First-principles data

compound & symmetry & system & theory & lowest optical phonon at the zone centre (negative if imaginary) [cm⁻¹] \\
\hline
CaScZn4 & Pmmm & -2% (001) biaxial strain & PBEsol & 95.34 \\